Simulation summary

According to r2SCAN+rVV10, Al5BiP4 (space group Cc) has a density of 3.49 g/cm³, an energy above competing phases of 60 meV/atom and a cohesive energy of 4.07 eV/atom.

At the r2SCAN meta-GGA level, Ti7Ge (space group P-6m2, #187) shows a density of 5.10 g/cm³, an energy above competing phases of 31 meV/atom, a cohesive energy of 4.80 eV/atom and a states at Fermi level of 0.52 per eV per atom.

At the r2SCAN+U level, CrMoO3 (space group R3c) shows a density of 6.00 g/cm³ and an energy above competing phases of 34 meV/atom.

According to r2SCAN meta-GGA, Mo4B (space group Cmcm, #63) has a density of 9.52 g/cm³, an energy above competing phases of 120 meV/atom, a cohesive energy of 5.83 eV/atom and a states at Fermi level of 0.57 per eV per atom.

At the r2SCAN meta-GGA level, B2 TiBe shows a density of 3.76 g/cm³, an energy above competing phases of 27 meV/atom, a cohesive energy of 4.40 eV/atom and a states at Fermi level of 0.24 per eV per atom.

According to r2SCAN meta-GGA, RbNiO2 (space group Cmce, #64) has a density of 4.31 g/cm³, an energy above competing phases of 81 meV/atom and a cohesive energy of 4.02 eV/atom.

According to r2SCAN meta-GGA, SrMoFe (space group P4/nmm, #129) has a density of 5.04 g/cm³, an energy above competing phases of 460 meV/atom, a cohesive energy of 3.57 eV/atom and a states at Fermi level of 0.75 per eV per atom.

According to r2SCAN+U, FeSbO3 (space group Cmc2_1, #36) has a density of 5.46 g/cm³ and an energy above competing phases of 75 meV/atom.

At the r2SCAN meta-GGA level, WIr2Be9 (space group Pmmn, #59) shows a density of 9.46 g/cm³, an energy above competing phases of 131 meV/atom, a cohesive energy of 5.03 eV/atom and a states at Fermi level of 0.11 per eV per atom.

According to r2SCAN meta-GGA, Mo2FeRu2Si (space group P-6m2, #187) has a density of 9.45 g/cm³, an energy above competing phases of 368 meV/atom, a cohesive energy of 5.47 eV/atom and a states at Fermi level of 0.80 per eV per atom.

At the r2SCAN meta-GGA level, In2Ge3N4 (space group P-3m1, #164) shows a density of 6.08 g/cm³, an energy above competing phases of 565 meV/atom and a cohesive energy of 3.52 eV/atom.

At the r2SCAN+rVV10 level, GeS2 (space group I-42d, #122) shows a density of 3.09 g/cm³, an energy above competing phases of 42 meV/atom and a cohesive energy of 3.76 eV/atom. Measurements on GeS2 (orthorhombic, Fdd2) find a density of 2.94 g/cm³ (287 K). Measurements on GeS2 (phase not stated) find a cohesive energy of 3.63 eV per atom (heats of formation).

At the r2SCAN meta-GGA level, CrFeGe (space group Pnma) shows a density of 7.22 g/cm³, an energy above competing phases of 44 meV/atom, a cohesive energy of 4.01 eV/atom and a states at Fermi level of 0.36 per eV per atom.

At the r2SCAN+U level, YCrNbO6 (space group Pna21) shows a density of 5.34 g/cm³ and an energy above competing phases of 60 meV/atom.

According to r2SCAN+rVV10, chalcanthite (CuSO4·5H2O) has a density of 2.39 g/cm³, an energy above competing phases of -2 meV/atom and a cohesive energy of 3.82 eV/atom. Experimentally, it has a density of 2.284 g/cm³ (triclinic, single crystal).

According to r2SCAN meta-GGA, ZrNiAg2 (space group Pmmm, #47) has a density of 8.93 g/cm³, an energy above competing phases of 24 meV/atom and a states at Fermi level of 0.51 per eV per atom.

At the r2SCAN meta-GGA level, Au4ZrO4 (space group P2_1, #4) shows a density of 11.91 g/cm³, an energy above competing phases of 94 meV/atom, a cohesive energy of 4.62 eV/atom and a states at Fermi level of 0.11 per eV per atom.

According to r2SCAN+rVV10, CoIr2S5 (space group C2/m, #12) has a density of 7.62 g/cm³, an energy above competing phases of 65 meV/atom, a cohesive energy of 4.92 eV/atom and a states at Fermi level of 0.39 per eV per atom.

According to r2SCAN+U, tetragonal spinel CoV2O4 has a density of 4.99 g/cm³ and an energy above competing phases of -51 meV/atom. In the lab, CoV2O4 (spinel, Fd-3m) shows a density of 5.02 g/cm³ (X-ray density).

According to r2SCAN+U, TiO2 (space group P-31m, #162) (nonmagnetic calculation) has a density of 4.32 g/cm³. Measurements on TiO2 (tetragonal) find a density of 4.23 g/cm³ (298 K).

According to r2SCAN+rVV10, CrIr2O6 (space group Pnnm, #58) has a density of 9.59 g/cm³, a cohesive energy of 5.42 eV/atom and a states at Fermi level of 0.245 per eV per atom.

At the r2SCAN meta-GGA level, TaNbSi2N6 (space group Pm) shows a density of 5.89 g/cm³, an energy above competing phases of 82 meV/atom and a cohesive energy of 6.39 eV/atom.

At the r2SCAN meta-GGA level, Be4N2Se (space group Fd-3m, #227) shows a density of 3.73 g/cm³, an energy above competing phases of 142 meV/atom and a cohesive energy of 4.90 eV/atom.

According to r2SCAN meta-GGA, MoNi4P (space group P2_1/m, #11) has a density of 8.84 g/cm³, an energy above competing phases of 43 meV/atom, a cohesive energy of 4.88 eV/atom and a states at Fermi level of 0.92 per eV per atom.